Computed values

compound  symmetry  system  method  ionization potential [eV]
Zn3Ga3N5  P2/m, #10  (001) surface plane  DFT (r2SCAN)  2.98
AcPaO4  I41/amd  (112) surface  DFT (r2SCAN)  5.94
InAl3As4  I-42m, #121  (102) surface plane  DFT (r2SCAN)  5.53
Sn2GeO6  P4_2/mnm, #136  (110) surface plane  DFT (r2SCAN)  7.80
Mg8Cd2SeS9  P3m1  (11-20) surface  DFT (r2SCAN)  6.00
Sc10O6Se9  C2/m  (132) surface  r2SCAN+rVV10  5.34
RhBO3  P63/m  (12-30) surface  DFT (r2SCAN)  5.99
CsScTe2  R-3m  (10-14) surface  r2SCAN+rVV10  4.22